Computed values

According to r²SCAN on PBEsol geometries, randomly placed interstitial H atoms in Al3Sc (Pm-3m) (12.0 per 100 lattice sites, begun on the site that a learned potential chose) (remark: the interstitials may not be on their most stable site) has a rough share of the projected density of states at the Fermi level (on Sc) of 64 %, a rough share of the projected density of states at the Fermi level (on Al) of 34 % and a rough share of the projected density of states at the Fermi level (on H) of 2 %.

At the r²SCAN+rVV10 level, a C atom (bonded to H, N and C; one of 2 alike) of intact adsorbed pyridine on surface of dried amorphous SiO₂, with exposed Si atoms under strain and 1.4 free OH per square nanometre (coverage 0.69 × 10¹⁴ cm⁻²) (remark: one small patch, and a learned potential made the glass; the surface is metastable, as it has a lower form) shows a bond length C-H of 1.08 Å, a bond length C-N of 1.34 Å, a bond length C-C of 1.38 Å and a height above the adsorbate-free surface's top heavy atom of 0.7 Å.

According to ωB97M-V/C-PCM//B3LYP-D4, HF-induced Si–Si bond scission in the silicon model cluster SiH₂(OH)–SiF₃ in the aqueous phase (plus 3 explicit H2O, etchant conc. 1 M, proceeding associatively) (remark: this method missed its lab check) has a Gibbs energy of the reactant complex relative to the separated reactants (25 °C) of 23.0 kJ/mol, a Gibbs energy of the first transition state relative to the separated reactants (Si-F forms and 2 H transfers, 25 °C) of 42.4 kJ/mol, a Gibbs energy of the first intermediate relative to the separated reactants (adduct, 25 °C) of 26.0 kJ/mol, a Gibbs energy of the second transition state relative to the separated reactants (Si-Si breaks, 25 °C) of 40.5 kJ/mol, a Gibbs energy of the second intermediate relative to the separated reactants (with the bond broken and a new group on the center, 25 °C) of 28.1 kJ/mol and a Gibbs energy of the third transition state relative to the separated reactants (Si-O forms and H transfer, 25 °C) of 24.8 kJ/mol.

According to ωB97M-V//ωB97X-D3(BJ), the gas-phase ion-pair formation e⁻ + VO2F → VOF⁺ + O⁻ + e⁻ (remark: not checked against measurements; unsure, as CCSD(T) disagrees) has a thermochemical threshold energy at 0 K of 12.50 eV.

At the RPBE//rev-vdW-DF2 level, the elementary step CH₃CO* + * → CH₂CO* + H* on Rh(111) shows an activation barrier from the adsorbed reactant of 1.00 eV.

According to ωB97M-V/SMD//B3LYP-D4 with 12 explicit outer waters and a learned potential's vibrations, the aqueous conversion of [Pb(SO4)(H2O)3] (pyramidal, with the ion at the apex, singlet, ligand bound by 1 sulfuryl O) to [Pb(SO4)(H2O)5] (pentagonal pyramidal, singlet, ligand bound by 1 sulfuryl O) (balanced by liquid water; ligand, in any protonation state: sulfate) (remark: not checked against measurements; unsure by about 10 kJ/mol) has a standard Gibbs energy change at 25 °C of 3.0 kJ/mol.

According to HSE06 ΔSCF on r²SCAN geometries, an O atom (neighbours Ga at 1.83 Å (which has 4 O), Zn at 2.03 Å (4 O), In at 2.08 Å (4 O); 2.61 Å from the defect) at interstitial H (charge -1; as H on metal; nearest metals Zn at 1.7 Å, In at 2.1 Å, Zn at 2.9 Å, In at 2.9 Å and Ga at 3.3 Å) in amorphous InGaZnO4 of low density (4.75 g/cm³) (remark: not checked against measurements; a learned potential made the glass; usually not the lowest form at this charge; without the cell's charged background, about 0.2 eV higher per unit of positive charge) has a core-level O 1s binding-energy shift (relative to its element's mean in the defect-free film) of -0.57 eV.

According to RPBE, face-centered cubic Al has a change in relaxed volume from rev-vdW-DF2's of 1.6 %.

According to r²SCAN+rVV10, lone Rh atom on a substrate-free pristine 1T-PtS₂ single layer (at the lowest-energy site) has a distance from the sheet's mid-plane of 0.46 Å, a Bader charge of Rh of 0.56 e, a Hirshfeld moment of Rh of 0.05 μB, a net spin moment of 1 μB, a shortest Rh-S distance of 2.24 Å and a shortest Rh-Pt distance of 2.50 Å.

At the DFT-PBEsol level, the band of the Si-N stretch of NH bonded to Hf and Si (mixed with the motion of the slab's own bonds; one mode per cell) at the reacting site after the step N-H* + HfCp(NMe2)3 → N-Hf(C5H5)(NMe2)2* + HNMe2 on (0001)-oriented β-Si₃N₄ with 6.0 NH₂ and 6.0 NH surface species per nm² (cell covering 1.5 square nanometres) (remark: not checked against measurements; the product may have lower forms; rough, from few k-points) shows an infrared intensity (per cell, summed over both in-plane directions) of 60 km/mol.

At the r²SCAN+rVV10 level, germanium-doped Hf₀.₅Zr₀.₅O₂ in the polar Pca2_1 phase, Ge on 6.25% of cation sites ((001) film, equibiaxial strain -1%, one SQS realization, cell contents Hf₁₅Zr₁₅Ge₂O₆₄) shows an effective coordination number of O of 3.3 and a mean bond length of O of 2.106 Å.

According to DFT-r2SCAN, an O atom (bonded to 2 Ga and 1 Zn; 2.83 Å from the defect) at interstitial H (charge -1; as H on metal; nearest metals Ga at 1.6 Å, Zn at 1.7 Å, Ga at 2.5 Å, Ga at 3.0 Å and In at 3.0 Å) in non-crystalline In–Ga–Zn oxide with [In]:[Ga]:[Zn] = 2:3:1 (remark: such values missed their lab check; a learned potential made the glass; usually not the lowest form at this charge; includes a lasting rearrangement of the glass) has a quadrupole coupling C_Q of ¹⁷O of 6.24 MHz and a field-gradient asymmetry η of 0.30.